Relaxed structures from a DFT study of interstitial O near the interface of amorphous HfO2 on amorphous InGa3Zn2O8

They can include metastable forms and reference structures, such as a clean host or a free molecule. Learned potentials proposed many of the starting structures, and made any amorphous part.

A periodic cell (Ga30Hf40In10O161Zn20), relaxed in r2SCAN:
261
Lattice="11 0 0 0 11 0 0 0 25.96" pbc="T T T"
O 6.278 8.402 0.012
Ga 0.863 4.849 0.192
O 0.626 1.331 0.369
Ga 1.813 9.355 0.542
O 4.517 5.741 0.729
O 4.28 10.982 0.658
O 0.512 8.072 0.83
O 10.273 5.834 0.95
O 3.444 8.45 0.906
Zn 4.774 1.882 0.975
In 9.738 2.431 1.082
O 7.702 9.957 1.325
Zn 7.287 0.846 1.712
O 1.832 5.51 1.675
O 7.178 5.855 1.709
Zn 7.082 7.964 1.779
In 9.796 9.802 1.814
O 1.053 10.368 1.929
Ga 1.41 1.29 2.116
O 6.227 2.603 2.137
Zn 5.719 4.557 2.073
Ga 4.507 9.76 2.08
O 3.163 2.02 2.163
Ga 0.51 6.775 2.268
O 9.031 7.771 2.324
O 0.598 3.033 2.371
O 9.351 0.85 2.458
O 8.901 3.714 2.543
Ga 8.899 5.6 2.515
In 3.473 6.753 2.454
Zn 2.63 3.831 2.685
O 5.238 8.064 2.845
O 5.778 0.041 2.972
O 1.717 7.85 3.154
O 4.247 4.872 3.358
O 3.357 10.155 3.47
Zn 7.568 2.844 3.616
O 10.594 5.794 3.557
Zn 4.067 1 3.685
Ga 1.519 9.659 3.718
Ga 0.169 4.064 3.878
O 10.325 9.621 3.968
O 1.19 0.75 4.051
O 8.181 6.032 4.279
In 10.099 0.777 4.481
In 9.077 7.929 4.478
Ga 6.756 10.623 4.451
O 1.901 4.258 4.557
Ga 5.469 7.847 4.692
O 7.116 8.858 4.678
O 3.487 6.871 4.844
O 8.033 0.942 4.92
O 10.24 2.939 5.002
O 6.625 3.521 5.099
Ga 3.482 5.02 5.144
O 3.694 1.977 5.237
Ga 7.232 5.157 5.539
O 1.655 9.32 5.58
O 5.896 6.391 5.695
O 5.878 0.215 5.957
In 1.931 1.226 6.003
Ga 2.776 8.002 6.087
Zn 5.081 2.866 6.16
O 4.592 8.661 6.315
O 9.755 7.881 6.442
O 10.841 0.297 6.515
Zn 0.048 9.285 6.658
Ga 7.465 1.072 6.75
Ga 10.441 3.363 6.772
O 4.084 4.495 6.819
Ga 4.773 10.339 7.107
O 10.571 5.121 7.193
O 1.046 2.611 7.311
O 7.973 5.14 7.255
O 3.082 0.026 7.38
Zn 5.666 7.207 7.383
O 9.087 2.283 7.544
O 6.317 2.277 7.57
Ga 9.155 6.568 7.585
O 2.056 7.381 7.659
O 8.344 10.724 7.759
Ga 9.964 0.603 8.148
Zn 0.972 5.817 8.197
O 7.418 7.589 8.191
O 0.465 9.777 8.61
O 5.832 10.338 8.59
In 7.686 3.571 8.665
Ga 4.208 4.635 8.745
O 4.552 6.624 8.847
Ga 7.487 9.364 8.811
Ga 2.252 10.339 8.882
Zn 1.757 2.635 9.02
O 3.762 2.855 9.137
Zn 5.447 1.51 9.157
O 10.276 6.796 9.158
Ga 2.866 7.374 9.398
O 6.011 4.588 9.54
O 3.508 9.144 9.499
O 2.385 5.443 9.559
Ga 10.804 8.625 9.938
O 1.944 0.763 9.953
O 9.984 0.972 9.966
O 9.028 9.139 10.002
O 7.142 2.051 10.106
In 6.317 6.595 10.133
O 8.922 4.055 10.424
O 6.482 8.781 10.474
Ga 9.632 5.759 10.602
O 1.386 7.815 10.584
O 4.745 0.648 10.679
Ga 4.9 9.838 10.665
O 1.203 3.134 10.789
Ga 8.409 1.046 10.924
Zn 0.517 0.388 11.136
O 8.177 6.683 11.104
In 3.303 2.009 11.202
Ga 1.892 4.837 11.378
Zn 7.288 3.475 11.61
Ga 8.086 8.545 11.558
O 3.568 4.042 11.702
O 0.024 5.293 11.681
O 0.079 9.583 11.835
O 5.171 6.66 11.867
O 8.105 10.503 11.919
In 10.351 3.13 12.099
O 4.381 9.249 12.316
O 8.408 2.056 12.502
Ga 4.783 5.059 12.537
Ga 1.143 8.062 12.483
O 6.838 10.82 12.582
O 0.032 1.253 12.807
O 2.119 6.333 12.812
O 2.894 0.981 12.956
O 6.25 4.072 13.033
Zn 5.739 8.128 13.154
O 7.657 8.192 13.284
O 1.25 3.674 13.412
O 10.589 7.403 13.36
Zn 10.265 10.427 13.428
Zn 3.487 10.224 13.608
O 9.683 4.254 13.808
Hf 0.269 5.537 13.869
O 2.086 8.643 14.059
Hf 7.297 0.94 14.235
Hf 1.588 1.883 14.152
O 4.294 5.298 14.365
Zn 8.94 7.492 14.532
Hf 3.185 6.989 14.699
O 8.848 10.773 14.733
O 5.659 2.099 14.841
O 4.937 8.01 14.941
O 0.455 10.782 15.027
Hf 5.688 4.091 15.111
O 8.48 2.253 15.398
O 1.667 5.734 15.366
O 6.059 10.686 15.374
O 3.028 2.494 15.543
O 3.23 10.643 15.486
O 7.278 5.158 15.628
O 10.075 6.024 15.603
O 0.446 2.141 15.829
Hf 9.091 4.193 15.811
Hf 9.91 0.887 16.116
O 7.958 7.99 16.128
Hf 1.536 9.504 16.144
Hf 4.532 1.006 16.194
Hf 6.148 8.904 16.444
O 2.708 7.735 16.598
O 10.983 8.156 16.722
O 10.932 4.154 17.027
O 5.373 4.022 17.088
Hf 0.676 6.252 17.078
Hf 1.806 3.024 17.18
O 10.073 10.428 17.516
O 5.462 7.233 17.564
O 5.929 1.258 17.656
O 8.413 4.317 17.73
Hf 6.819 5.665 17.844
Hf 9.116 8.54 17.75
O 3.468 1.909 17.933
O 9.497 1.868 17.909
O 7.453 9.719 17.943
O 4.889 9.774 17.915
O 2.107 10.182 17.879
O 2.161 4.872 18.017
Hf 3.665 8.12 18.441
O 1.012 1.849 18.625
O 8.222 6.891 18.679
Hf 5.261 2.881 18.838
Hf 10.038 3.682 18.895
O 10.735 5.801 18.896
O 1.641 7.554 18.983
Hf 6.392 10.981 19.245
Hf 10.051 0.463 19.272
Hf 2.645 0.532 19.35
O 6.058 4.808 19.465
O 10.123 8.471 19.553
O 3.825 6.5 19.692
O 6.902 2.13 19.823
Hf 1.769 5.661 19.925
O 4.61 0.964 20.022
O 3.226 9.459 20.094
O 8.344 10.845 20.144
O 0.753 10.82 20.199
O 0.701 3.954 20.337
O 8.834 4.563 20.259
O 4.154 3.473 20.448
Hf 9.455 6.53 20.444
O 9.82 2.13 20.484
Hf 0.949 8.802 20.523
O 6.123 9.765 20.944
O 2.344 1.638 21.16
Hf 4.732 5.349 21.197
Hf 7.625 3.278 21.3
O 0.399 6.819 21.269
O 8.041 7.705 21.318
Hf 0.538 2.336 21.531
O 2.646 5.609 21.752
Hf 8.091 9.648 21.818
Hf 4.352 9.061 21.867
O 10.254 9.487 21.941
Hf 4.2 2.03 22.011
O 6.634 4.915 22.002
O 5.289 7.201 22.029
O 2.272 8.455 22.155
O 6.22 2.157 22.512
O 9.139 5.732 22.471
O 4.209 10.977 22.523
O 4.235 3.993 22.912
Hf 7.238 6.688 22.949
O 8.698 2.828 22.959
O 0.466 3.502 23.135
Hf 1.623 6.775 23.082
O 0.414 0.953 23.229
O 7.203 8.717 23.503
O 8.659 10.781 23.497
Hf 10.653 10.169 23.746
Hf 9.643 4.403 23.888
O 3.165 1.729 24.03
O 0.313 8.213 23.967
O 4.274 8.933 24.013
Hf 7.102 2.207 24.407
O 3.095 6.371 24.41
O 0.309 5.802 24.521
O 5.792 5.973 24.466
Hf 3.916 10.871 24.557
O 6.061 0.321 24.689
Hf 1.261 2.189 24.659
O 8.474 6.57 24.737
Hf 4.134 4.489 24.799
O 1.915 10.294 24.944
O 8.025 3.931 25.08
Hf 7.49 9.971 25.156
Hf 4.632 7.464 25.35
O 5.42 3.011 25.407
Hf 10.183 7.364 25.398
O 10.669 3.5 25.526
O 2.324 3.828 25.479
O 9.595 9.422 25.507
Zn 7.187 5.487 25.81
O 8.205 1.272 25.884

A periodic cell (Ga30Hf40In10O161Zn20, charge +1, net moment 1 μB), relaxed in r2SCAN:
261
Lattice="11 0 0 0 11 0 0 0 25.96" pbc="T T T"
O 6.287 8.389 0.013
Ga 0.866 4.839 0.207
O 0.616 1.314 0.366
Ga 1.813 9.35 0.559
O 4.517 5.731 0.742
O 4.283 10.977 0.663
O 0.5 8.08 0.851
O 3.445 8.446 0.919
Zn 4.78 1.88 0.971
O 10.278 5.832 0.96
In 9.733 2.429 1.081
O 7.71 9.95 1.324
Zn 7.292 0.841 1.711
O 1.829 5.511 1.694
O 7.178 5.848 1.71
Zn 7.081 7.961 1.778
In 9.799 9.801 1.823
O 1.056 10.369 1.95
Ga 1.406 1.289 2.105
O 3.158 2.016 2.145
O 6.231 2.608 2.143
Zn 5.706 4.558 2.075
Ga 4.498 9.76 2.09
Ga 0.514 6.785 2.284
O 9.026 7.772 2.34
O 0.596 3.035 2.354
O 9.346 0.854 2.467
Ga 8.898 5.62 2.522
In 3.472 6.744 2.471
O 8.931 3.729 2.562
Zn 2.617 3.819 2.683
O 5.23 8.065 2.858
O 5.783 0.044 2.96
O 1.723 7.869 3.162
O 4.224 4.848 3.368
O 3.368 10.178 3.496
Zn 7.57 2.872 3.612
O 10.596 5.808 3.574
Zn 4.094 1.028 3.663
Ga 1.533 9.679 3.738
Ga 0.127 4.059 3.852
O 10.301 9.64 3.997
O 1.179 0.78 4.056
O 8.169 6.049 4.287
In 10.083 0.788 4.495
In 9.048 7.947 4.488
Ga 6.749 10.65 4.451
O 1.862 4.168 4.589
Ga 5.457 7.878 4.701
O 7.096 8.889 4.704
O 3.444 6.817 4.843
O 8.017 0.966 4.933
O 10.216 2.954 5.013
O 6.649 3.55 5.11
Ga 3.437 4.974 5.148
O 3.735 2.09 5.167
Ga 7.211 5.199 5.553
O 1.609 9.3 5.592
O 5.885 6.44 5.723
O 5.839 0.267 5.935
In 1.921 1.477 5.913
Ga 2.706 7.953 6.052
Zn 5.105 2.925 6.155
O 4.516 8.678 6.273
O 10.806 0.371 6.543
O 9.691 7.919 6.464
Zn 10.964 9.356 6.597
Ga 7.435 1.112 6.748
Ga 10.376 3.4 6.779
O 4.064 4.519 6.847
Ga 4.653 10.389 6.992
O 3.007 0.179 7.284
O 1.03 2.744 7.301
O 10.474 5.146 7.269
O 7.91 5.183 7.284
Zn 5.609 7.251 7.405
O 6.298 2.315 7.582
O 9.051 2.312 7.573
Ga 9.108 6.605 7.614
O 1.983 7.309 7.611
O 8.29 10.755 7.767
Ga 9.911 0.617 8.191
Zn 0.916 5.783 8.227
O 7.383 7.609 8.23
O 5.762 10.275 8.474
O 0.317 9.842 8.605
In 7.672 3.615 8.688
Ga 2.099 10.43 8.713
Ga 4.169 4.684 8.768
Ga 7.494 9.377 8.8
O 4.519 6.694 8.905
Zn 1.724 2.673 9.01
Zn 5.401 1.679 9.184
O 3.731 2.88 9.152
O 10.194 6.898 9.211
O 3.377 9.198 9.187
Ga 2.782 7.4 9.326
O 5.967 4.638 9.569
O 2.352 5.443 9.564
O 1.897 0.775 9.918
O 9.872 1.018 10.028
Ga 10.719 8.684 9.978
O 7.118 2.08 10.124
O 8.94 9.329 10.106
Ga 4.873 9.882 10.143
In 6.314 6.646 10.178
O 8.852 4.171 10.455
O 1.373 7.873 10.545
O 6.405 8.846 10.466
O 4.763 0.627 10.648
Ga 9.546 5.885 10.684
O 1.143 3.136 10.775
Ga 8.273 0.946 11.005
Zn 0.45 0.43 11.109
In 3.273 1.965 11.178
O 8.128 6.873 11.186
Ga 1.853 4.819 11.395
Zn 7.251 3.497 11.596
O 3.549 4.017 11.662
O 10.985 5.341 11.677
Ga 7.944 8.84 11.667
O 3.906 9.231 11.743
O 0.085 9.597 11.826
O 5.149 6.708 11.947
In 10.285 3.136 12.02
O 7.673 10.693 12.207
O 8.375 2.099 12.504
Ga 4.712 5.058 12.528
Ga 1.19 8.061 12.451
O 0.044 1.291 12.814
O 2.141 6.343 12.79
O 4.746 9.482 12.762
O 2.89 0.952 12.959
O 6.225 4.141 12.99
O 1.32 3.753 13.329
O 10.668 7.444 13.422
Zn 5.957 7.734 13.378
O 7.74 8.276 13.391
Zn 10.425 10.4 13.47
O 9.728 4.202 13.794
Zn 3.298 10.283 13.83
Hf 0.265 5.537 13.858
O 2.169 8.651 14.014
Hf 7.44 0.803 14.1
Hf 1.604 1.986 14.1
O 4.288 5.266 14.372
Zn 9.05 7.527 14.601
O 5.763 2.027 14.714
Hf 3.18 6.953 14.722
O 8.96 10.678 14.729
O 4.969 7.929 14.981
O 0.576 10.769 15.047
Hf 5.705 4.014 15.062
O 8.508 2.135 15.331
O 6.133 10.613 15.283
O 1.67 5.705 15.355
O 3.082 2.478 15.499
O 7.304 5.064 15.581
O 10.076 5.952 15.598
O 3.288 10.593 15.702
O 0.463 2.171 15.758
Hf 9.111 4.103 15.789
Hf 9.982 0.85 16.104
Hf 4.634 1.009 16.149
O 7.967 7.911 16.165
Hf 1.507 9.465 16.281
Hf 6.188 8.89 16.482
O 2.718 7.725 16.601
O 10.978 8.071 16.718
O 5.401 3.936 17.044
O 10.955 4.105 17.036
Hf 0.676 6.168 17.09
Hf 1.854 2.983 17.167
O 10.225 10.37 17.484
O 5.968 1.21 17.634
O 5.486 7.188 17.554
O 8.439 4.27 17.705
Hf 6.85 5.627 17.816
Hf 9.147 8.496 17.77
O 9.529 1.811 17.878
O 3.509 1.87 17.909
O 7.533 9.736 17.909
O 2.183 4.829 18.006
O 4.975 9.708 17.986
O 2.123 10.061 18.002
Hf 3.692 8.081 18.466
O 1.058 1.772 18.564
O 8.244 6.852 18.684
Hf 5.29 2.844 18.828
Hf 10.053 3.639 18.896
O 10.748 5.758 18.906
O 1.665 7.507 18.997
Hf 10.091 0.409 19.259
Hf 6.427 10.95 19.259
Hf 2.687 0.513 19.363
O 6.083 4.771 19.428
O 10.149 8.452 19.557
O 3.845 6.447 19.681
O 6.934 2.095 19.81
Hf 1.787 5.62 19.936
O 4.644 0.94 20.014
O 3.275 9.415 20.125
O 8.384 10.804 20.137
O 0.779 10.807 20.228
O 0.731 3.896 20.313
O 8.855 4.524 20.257
O 4.192 3.445 20.444
O 9.863 2.081 20.451
Hf 9.472 6.496 20.459
Hf 0.985 8.778 20.531
O 6.157 9.756 20.959
O 2.371 1.623 21.146
Hf 4.747 5.323 21.198
Hf 7.629 3.255 21.299
O 0.419 6.787 21.27
O 8.063 7.683 21.32
Hf 0.554 2.289 21.538
O 2.664 5.585 21.756
Hf 8.124 9.626 21.827
Hf 4.384 9.046 21.887
Hf 4.218 2.016 22.024
O 6.648 4.897 21.989
O 5.304 7.179 22.024
O 10.284 9.457 21.953
O 2.288 8.433 22.168
O 6.235 2.139 22.508
O 9.149 5.711 22.468
O 4.227 10.967 22.532
O 8.715 2.808 22.945
O 4.25 3.975 22.914
Hf 7.246 6.673 22.952
O 0.479 3.48 23.127
Hf 1.635 6.755 23.091
O 0.437 0.933 23.232
O 7.211 8.701 23.5
O 8.681 10.763 23.5
Hf 10.679 10.148 23.759
Hf 9.66 4.382 23.882
O 3.174 1.719 24.033
O 0.338 8.195 23.985
O 4.283 8.92 24.027
Hf 7.112 2.192 24.408
O 3.108 6.354 24.415
O 0.317 5.784 24.526
O 5.799 5.959 24.473
Hf 3.922 10.858 24.566
O 6.073 0.308 24.694
Hf 1.269 2.181 24.666
O 8.483 6.561 24.735
Hf 4.143 4.476 24.801
O 1.919 10.284 24.956
O 8.037 3.919 25.069
Hf 7.502 9.955 25.155
O 5.433 3 25.406
Hf 10.191 7.349 25.404
Hf 4.638 7.45 25.366
O 10.677 3.492 25.528
O 2.331 3.82 25.49
O 9.603 9.407 25.509
Zn 7.203 5.473 25.812
O 8.213 1.27 25.889

A periodic cell (Ga30Hf40In10O161Zn20, charge +1, net moment 1 μB), relaxed in r2SCAN:
261
Lattice="11 0 0 0 11 0 0 0 25.96" pbc="T T T"
O 6.283 8.396 0.021
Ga 0.857 4.841 0.194
O 0.61 1.323 0.373
Ga 1.807 9.348 0.544
O 4.518 5.734 0.732
O 4.287 10.976 0.66
O 0.476 8.091 0.855
O 3.438 8.442 0.902
Zn 4.761 1.882 0.968
O 10.268 5.834 0.958
In 9.73 2.42 1.084
O 7.682 9.95 1.326
Zn 7.266 0.837 1.716
O 1.831 5.506 1.673
O 7.176 5.846 1.704
Zn 7.079 7.945 1.768
In 9.806 9.785 1.807
O 1.065 10.368 1.934
Ga 1.407 1.288 2.115
O 6.22 2.594 2.142
Zn 5.711 4.55 2.066
Ga 4.506 9.753 2.079
O 3.16 2.018 2.163
Ga 0.518 6.767 2.273
O 8.991 7.774 2.324
O 0.592 3.029 2.376
In 3.478 6.747 2.45
O 9.333 0.826 2.451
O 8.889 3.702 2.544
Ga 8.897 5.588 2.516
Zn 2.627 3.829 2.689
O 5.243 8.06 2.841
O 5.788 0.039 2.978
O 1.726 7.845 3.154
O 4.248 4.867 3.362
O 3.369 10.15 3.478
Zn 7.561 2.834 3.625
O 10.589 5.793 3.559
Zn 4.069 1 3.681
Ga 1.528 9.655 3.716
Ga 0.169 4.062 3.885
O 10.321 9.604 3.961
O 1.184 0.742 4.053
O 8.176 6.019 4.279
In 10.093 0.762 4.476
In 9.063 7.921 4.481
Ga 6.751 10.615 4.468
O 1.901 4.262 4.561
Ga 5.461 7.838 4.692
O 7.105 8.85 4.693
O 3.495 6.875 4.845
O 8.028 0.939 4.921
O 10.24 2.928 5.001
O 6.633 3.5 5.124
Ga 3.485 5.022 5.147
O 3.691 1.966 5.239
Ga 7.229 5.148 5.543
O 1.657 9.322 5.581
O 5.889 6.376 5.692
O 5.883 0.21 5.98
In 1.925 1.214 5.999
Ga 2.777 8.003 6.088
Zn 5.07 2.861 6.165
O 4.592 8.659 6.329
O 9.749 7.872 6.443
O 10.825 0.284 6.512
Zn 0.043 9.275 6.649
Ga 7.466 1.087 6.752
Ga 10.436 3.347 6.77
O 4.075 4.487 6.827
Ga 4.767 10.336 7.119
O 10.566 5.105 7.191
O 1.037 2.591 7.317
O 7.965 5.137 7.263
O 3.079 0.028 7.386
Zn 5.661 7.195 7.378
O 9.07 2.273 7.539
O 6.3 2.274 7.589
Ga 9.158 6.555 7.583
O 2.054 7.371 7.655
O 8.322 10.723 7.765
Ga 9.953 0.588 8.145
Zn 0.976 5.8 8.18
O 7.408 7.585 8.192
O 0.46 9.766 8.605
O 5.807 10.343 8.633
In 7.684 3.569 8.671
Ga 4.204 4.629 8.751
Ga 7.493 9.356 8.811
O 4.554 6.62 8.852
Ga 2.24 10.33 8.877
Zn 1.758 2.61 9.02
O 3.773 2.834 9.148
Zn 5.435 1.532 9.177
O 10.277 6.779 9.157
Ga 2.864 7.364 9.39
O 2.39 5.425 9.546
O 3.501 9.137 9.493
O 6.006 4.582 9.552
Ga 10.808 8.604 9.928
O 1.949 0.746 9.963
O 9.978 0.965 9.961
O 9.033 9.126 9.991
O 7.132 2.037 10.113
In 6.323 6.591 10.126
O 8.919 4.04 10.425
O 6.495 8.774 10.478
Ga 9.634 5.742 10.602
O 1.39 7.798 10.579
Ga 4.92 9.844 10.595
O 4.751 0.661 10.704
O 1.23 3.121 10.794
Ga 8.409 1.035 10.928
Zn 0.507 0.361 11.125
O 8.18 6.671 11.104
In 3.281 2.014 11.227
Ga 1.898 4.838 11.37
Zn 7.295 3.476 11.622
Ga 8.108 8.533 11.552
O 3.579 4.054 11.696
O 0.028 5.271 11.677
O 0.066 9.56 11.828
O 5.16 6.689 11.862
O 8.131 10.487 11.93
In 10.36 3.115 12.109
O 4.412 9.299 12.292
O 8.403 2.048 12.501
Ga 4.782 5.078 12.54
Ga 1.134 8.047 12.478
O 6.859 10.796 12.587
O 0.033 1.233 12.793
O 2.116 6.32 12.81
O 2.902 0.96 12.969
O 6.252 4.096 13.028
Zn 5.743 8.145 13.124
O 7.655 8.167 13.277
O 1.241 3.642 13.423
O 10.585 7.384 13.358
Zn 10.256 10.42 13.424
Zn 3.483 10.21 13.615
O 9.677 4.245 13.806
Hf 0.272 5.516 13.871
O 2.097 8.644 14.033
Hf 7.291 0.935 14.239
Hf 1.576 1.847 14.17
O 4.296 5.307 14.366
Zn 8.946 7.475 14.541
Hf 3.18 6.989 14.701
O 8.844 10.764 14.736
O 5.652 2.102 14.832
O 4.934 8.03 14.903
O 0.459 10.789 15.015
Hf 5.688 4.092 15.112
O 8.47 2.246 15.398
O 1.665 5.732 15.367
O 6.045 10.685 15.365
O 3.016 2.483 15.544
O 3.219 10.64 15.484
O 7.278 5.156 15.628
O 10.071 6.015 15.599
O 0.433 2.139 15.837
Hf 9.086 4.184 15.813
Hf 9.9 0.882 16.119
O 7.956 7.992 16.12
Hf 4.524 1.01 16.19
Hf 1.523 9.504 16.154
Hf 6.144 8.902 16.44
O 2.709 7.748 16.588
O 10.977 8.149 16.715
O 10.926 4.152 17.028
O 5.368 4.017 17.084
Hf 0.667 6.245 17.08
Hf 1.8 3.022 17.183
O 5.454 7.225 17.539
O 10.084 10.422 17.514
O 5.919 1.254 17.652
O 8.408 4.311 17.73
Hf 9.112 8.538 17.749
Hf 6.816 5.66 17.844
O 3.46 1.907 17.934
O 9.487 1.862 17.909
O 7.45 9.723 17.931
O 4.889 9.764 17.916
O 2.098 10.187 17.878
O 2.155 4.87 18.017
Hf 3.662 8.114 18.439
O 1.003 1.851 18.63
O 8.215 6.89 18.676
Hf 5.254 2.878 18.838
Hf 10.033 3.676 18.898
O 10.729 5.796 18.897
O 1.637 7.548 18.976
Hf 6.385 10.977 19.242
Hf 10.046 0.459 19.273
Hf 2.638 0.533 19.354
O 6.052 4.803 19.463
O 10.119 8.468 19.551
O 3.825 6.499 19.69
O 6.895 2.123 19.822
Hf 1.764 5.657 19.927
O 4.603 0.96 20.021
O 3.218 9.454 20.09
O 8.339 10.836 20.139
O 0.747 10.816 20.201
O 0.694 3.953 20.342
O 8.827 4.56 20.258
O 4.147 3.47 20.447
Hf 9.451 6.526 20.444
O 9.812 2.126 20.485
Hf 0.947 8.799 20.52
O 6.117 9.761 20.942
O 2.336 1.636 21.162
Hf 4.729 5.345 21.195
Hf 7.622 3.271 21.297
O 0.396 6.817 21.269
O 8.036 7.7 21.317
Hf 0.53 2.333 21.533
O 2.643 5.609 21.753
Hf 8.085 9.643 21.812
Hf 4.346 9.057 21.864
O 10.248 9.48 21.944
Hf 4.192 2.026 22.009
O 6.63 4.909 22.002
O 5.285 7.196 22.03
O 2.268 8.453 22.157
O 6.213 2.155 22.513
O 9.135 5.726 22.471
O 4.199 10.971 22.523
O 4.229 3.988 22.911
Hf 7.233 6.68 22.944
O 8.69 2.822 22.961
O 0.459 3.496 23.141
Hf 1.616 6.773 23.081
O 0.408 0.947 23.231
O 7.197 8.712 23.503
O 8.65 10.781 23.494
Hf 10.647 10.164 23.745
Hf 9.639 4.396 23.888
O 3.159 1.725 24.033
O 0.312 8.211 23.979
O 4.277 8.928 24.015
Hf 7.091 2.198 24.4
O 3.09 6.367 24.415
O 0.305 5.798 24.527
O 5.788 5.967 24.467
Hf 3.908 10.867 24.555
O 6.053 0.316 24.68
Hf 1.253 2.182 24.662
O 8.469 6.558 24.739
Hf 4.125 4.48 24.796
O 1.911 10.291 24.949
O 8.025 3.912 25.091
Hf 7.484 9.969 25.139
Hf 4.625 7.455 25.343
O 5.416 3.007 25.407
Hf 10.175 7.356 25.4
O 10.661 3.496 25.532
O 2.318 3.82 25.482
O 9.579 9.419 25.508
Zn 7.181 5.469 25.804
O 8.18 1.25 25.901
